DFT results

a single Ni adatom at a B step (with a triangular microfacet) of Al(111) was studied in r2SCAN+rVV10 (remark: the adatom is metastable, as it's lower once it enters or rearranges the surface), where its distance to the nearest Al atom (at the step's foot) equals 2.22 Å and its magnitude of its Hirshfeld spin moment (at the step's foot) equals 0.00 μB.